Computed values

Formula; Symmetry; Functional; Remark; Formation energy referenced to the Fm-3m phases of Ba2NiBiO6 and Sr2NiBiO6 [meV/atom]
BaBi2Ni2O12Sr3; #115; PET-OMAD-S (machine-learned potential); doubtful: the cell and its end members may not have kept one structure; 1.325